{"formula": "fluorinated monoclinic HfO2(-111), with 18.3 F per nm²", "case": "surface Hf atom (bonded to 4 F and 4 O; 2.2 Å below the adsorbate-free surface's top heavy atom) beside intact adsorbed HNMe2, coverage 0.76 per nm²", "xc": "r2SCAN+rVV10", "remark": "the surface is metastable, as it has a lower form; a bond of the surface opens", "smallest bond length d(Hf–F) [Å]": 1.89, "maximum bond distance r_max(Hf–F) [Å]": 2.23, "smallest bond length d(Hf–O) [Å]": 2.11, "maximum bond distance r_max(Hf–O) [Å]": 2.37}